C dangling bond (three Si back-bonds) near the nitrided SiO2/4H-SiC(0001) and (000-1) interfaces, 0.9 Å into the 4H-SiC from interface 2, the C face, (000-1), of 4H-SiC against nitrided SiO2, total charge 0, reaction: C• + H2 → C-H + H; LC-ωPBE (remark: one path at one site in one model; the same calculation in HSE06 missed its lab check); energy of the reaction-path starting point relative to the neutral dangling bond and H2 at infinite separation: 0.64 eV; apparent activation energy relative to the separated neutral dangling bond and gas-phase H2: 0.87 eV; final-state energy on the reaction path, measured from the unreacted neutral dangling bond and isolated H2: 0.62 eV; ΔE_rxn (separated reactants → separated products): 0.13 eV
Au4KSn6 (Fddd), r2SCAN structure, axes a < b < c; r2SCAN + Boltzmann transport with a constant mean free path (remark: not checked against measurements); transverse orbital magnetoresistance ratio averaged over three axes for field times mean free path of 100 T nm: 7.3 %; transverse orbital magnetoresistance ratio averaged over three axes for field times mean free path of 1000 T nm: 130 %; orbital Δρ/ρ (B ∥ I, three-axis average, Bℓ = 100 T nm): 3.9 %; orbital Δρ/ρ (B ∥ I, three-axis average, Bℓ = 1000 T nm): 38 %
an N dangling bond (backed by two Si and one Ga) near the interface of Si3N4 on the polar faces of Al0.25Ga0.75N, 1.1 Å into the amorphous Si3N4 from interface 1, the metal face, (0001), of Al0.25Ga0.75N against Si3N4, total charge 0, reaction: N• + H2 → N-H + H; r2SCAN+rVV10 (remark: one path at one site in one model; the released atom ends up bonded, not free; more than one step, with one saddle converged; not checked against measurements); apparent activation energy relative to the separated neutral dangling bond and gas-phase H2: 1.90 eV
Y adatom on suspended graphene with a double vacancy in which 4 of the edge carbons are substituted by O; RPBE on r2SCAN+rVV10 geometries (remark: the same calculation in r2SCAN+rVV10 missed its lab check); binding strength at the deepest site, measured from the isolated atom (positive if bound): 3.99 eV; ΔE_TS for atom permeation, referenced to the gas-phase atom: -2.08 eV; relative energy of the deepest site (zero: adatom on pristine sheet): -3.04 eV; energy relative to an adatom on the pristine sheet at the transition state for passing through: -1.13 eV
hydroxyl-covered (0001) face of alpha-Al2O3 bearing 15.3 bridged OH groups per square nanometre, C atom (in C9H24HfN3; bonded to 2 H, N and C; one of 3 alike) of the adsorbed product of the step O-H* + Hf(NEtMe)4 → O-Hf(NEtMe)3* + HNEtMe, coverage 0.73 per nm²; HSE06 ΔSCF on r2SCAN+rVV10 geometries (remark: its lab check passed, but had no case like this; the product may have lower forms); binding energy E_b of the carbon 1s level with respect to the vacuum level of the surface without adsorbates (calibrated to one measured line): 289.28 eV
thermal ALD of Mo3Si on Si-terminated Mo3Si(110) using Mo(C6H6)2 and then Si3H8, doses: 10 Pa for 2 s then 100 Pa for 10 s, with 5 s purges; a mean-field microkinetic model on r2SCAN+rVV10//rev-vdW-DF2 (worse than guessing on published processes) (remark: this model missed its lab check; the model has no sink for the precursor's carbon, so any that stays limits growth; no growth of Mo3Si, with solid C favoured; that may be false, as this functional puts deposition too far uphill); net Mo deposition per ALD cycle at 400 °C: 0.00 atoms/nm²; net Si deposition per ALD cycle at 400 °C: 0.00 atoms/nm²
ZnTe (F-43m), Re on Zn's site; DD-RSH-CAM (remark: spin-orbit coupling matters here, and is left out; less sure for a partly filled d or f shell); transition level ε(0/1+) measured from the VBM: 0.83 eV; transition level ε(0/1+) measured down from the CBM: 1.97 eV
otherwise clean 2×1 surface of fully strained Si0.25Ge0.75(001) on Si, in-plane strain −3.0%, reaction H* + H* → H2(g) (recombinative desorption) at neighbouring atoms of two dimers in one row (Si-H and Si-H), 2.36 nm² cell; rev-vdW-DF2//r2SCAN+rVV10 (remark: not checked against measurements; a state with two lone dangling bonds may have a lower, spin-polarized form; one random arrangement of the alloy); energy of reaction to the separated products: 1.46 eV; reaction energy to the adsorbed products, before desorption: 1.39 eV; desorption energy E_des (gaseous product): 0.07 eV
the reaction SiH2N(CH3)2* → SiHN(CH3)2* + H* on Si-terminated IrSi(011) (axes b < a < c); optB88-vdW//rev-vdW-DF2 (remark: not checked against measurements); reaction energy relative to isolated adsorbed species, without coadsorbate interactions: -0.18 eV
hydroxylated MgO(111), with 13.1 bridging OH per nm², band of the rock of CH3 bonded to Si (the highest in wavenumber of 3 such; 3 modes per cell) at the reacting site after the step O-H* + SiMe3(NMe2) → O-SiMe3* + HNMe2, 0.9 nm² cell; DFT (PBEsol) (remark: such values missed their lab check in r2SCAN+rVV10; the product may have lower forms); ω_harm (intensity-weighted mean): 803 cm⁻¹
amorphous SiO2, one Cl2 molecule, at one cell's lowest site, centred 3.09 Å from the nearest atom of the undisturbed glass, closest contact Cl to O 3.11 Å, at rest; r2SCAN+rVV10 (remark: a learned potential made the glass); highest harmonic frequency of the guest (host atoms fixed): 550 cm⁻¹; guest harm. vib. freq. (2nd highest, glass fixed): 120 cm⁻¹; 3rd highest harmonic normal-mode frequency of the gas species with the glass network fixed: 110 cm⁻¹; 4th highest guest harmonic frequency in the frozen-host approximation: 70 cm⁻¹; 5th highest guest harmonic frequency in the frozen-host approximation: 50 cm⁻¹; 6th highest guest harmonic frequency in the frozen-host approximation: 50 cm⁻¹
gaseous Sr(O2CH)2, name: bis(formato)strontium; ωB97M-V//ωB97X-D3(BJ); strontium 5s content of the orbital containing the added electron in the relaxed negative ion: 54 %; residual weight of the relaxed anion's extra-electron orbital after projecting out the occupied free-atom shells: 42 %; RMS orbital radius of the additional electron in the relaxed negative ion: 3.3 Å
(10-10) facet of LaCl3, reaction La* + THF(g) → La(THF)* at a top La atom (originally bonded to 8 Cl), 1.96 nm² cell; r2SCAN+rVV10 (remark: not checked against measurements); ligand uptake energy (negative = exothermic): -1.25 eV
Cl-covered Si(001)-2×1, with one C atom just under the site, reaction SiH4(g) + Cl* → H* + SiH3Cl(g) (exchange with a surface group; the two bonds swap partners) at a surface Si atom, 2.36 nm² cell; r2SCAN+rVV10 (remark: not checked against measurements); E_ads before reaction (negative = bound): -0.14 eV; net reaction energy including product desorption, from separated reactants to separated products: -0.06 eV; E(adsorbed products) − E(separated reactants), before desorption: -0.27 eV; desorption energy E_des (gaseous product): 0.22 eV
Zr-substituted perovskite CaTiO3 (2 Zr on Ti sites per 8 formula units), one quasi-random cell, stress-free, space group P1, pseudocubic axes a ≤ b ≤ c, single domain at 0 K and fixed strain; DFT (PBEsol) (remark: the same calculation in r2SCAN+rVV10 missed its lab check; a very soft mode makes the permittivity uncertain along one axis; functionals give different space groups; the cell is polar, so this may be a frozen ferroelectric's response; r2SCAN+rVV10 overestimates undoped CaTiO3's permittivity); orientationally averaged static dielectric constant: 223; zero-frequency relative permittivity along a: 488; static ε_r along b: 88.2; static dielectric tensor component ε_cc: 93.4
Ti in place of one Ru atom 4.6 Å below the Ru(10-10) surface; rev-vdW-DF2; vertical offset of Ti above the highest atoms of the clean substrate: -4.59 Å; Ti offset from the lattice site: 0.00 Å; d_min(Ti–Ru): 2.66 Å; Bader effective charge of Ti: 1.28 e; largest atomic displacement in the host lattice: 0.02 Å
intermediate 2 of the aqueous Si(OSiH3)2F-OSiH3 + H3PO4 reaction (Si-O bond breaking, cluster model of SiO2), 3 further explicit waters, etchant at 1 mol/L, associative path; at this point: adduct; ωB97M-V/SMD//B3LYP-D4; Si–O(leaving group) Wiberg bond index: 0.36; central Si atomic charge (IAO): 1.93 e; IAO charge q(O) of the leaving atom: -0.85 e
gas-phase dissociative ionization e⁻ + Mg(NMe2) → Mg + NMe2⁺ + 2 e⁻; CCSD(T)//ωB97X-D3(BJ) (remark: not checked against measurements; a ground state's spin is unsure; the ion is taken intact, though it has a lower isomer); thermodynamic energy threshold E_thr at 0 K: 10.25 eV
gas-phase reaction SnEt4 + H2S → SnEt3(SH) + C2H6; transition-state theory on ωB97M(2)//PBE0-D3(BJ) (remark: not checked against measurements; the barrier from the reactants' complex may be much higher); log10 of the rate per molecule in s⁻¹ at a co-reactant partial pressure of 100 Pa and 200 °C: -13.7; log10 of the rate per molecule in s⁻¹ at a co-reactant partial pressure of 100 Pa and 300 °C: -10.8; log10 of the rate per molecule in s⁻¹ at a co-reactant partial pressure of 100 Pa and 400 °C: -8.8
the gas-phase dissociation B(SiH3) → B + SiH3; B2GP-PLYP-D3(BJ)//ωB97X-D3(BJ) (remark: not checked against measurements; a structure keeps a stray imaginary mode); bond strength (BDE, 0 K): 2.42 eV
Mg+Ti co-substituted rocksalt AlN (cation-site fractions: 8.33% Mg, 8.33% Ti), stress-free, one quasi-random Al40Mg4Ti4N48 cell; r2SCAN+rVV10 (remark: not checked against measurements); a-axis lattice parameter: 4.077 Å
GeH4 over Mo(110) half covered by a (2×1) O adlayer in threefold hollows, coverage 0.89 per nm², intact; vdW-DF2 (remark: not checked against measurements; at best metastable, as a reacted form is lower in r2SCAN+rVV10); adsorption energy (negative if bound): -0.27 eV
sulfur substituted for aluminum at the (101)[010] symmetrical tilt grain boundary in theta-CuAl2, substituting for Al 1.5 Å from the boundary plane, one solute atom per 0.92 nm²; r2SCAN meta-GGA (remark: not checked against measurements; a lower structure of the clean boundary exists; the solute relaxes over 1 Å off that site); energy of the segregated solute minus that of the solute on a substitutional site in bulk CuAl2: -0.19 eV
Ni(CH2CHCH2)2/Ni(111); RPBE//rev-vdW-DF2 (remark: the same calculation in rev-vdW-DF2 missed its lab check); adsorption energy E_ads (negative = bound): -0.03 eV; formation energy relative to Ni(s), CH4(g) and H2(g): 7.73 eV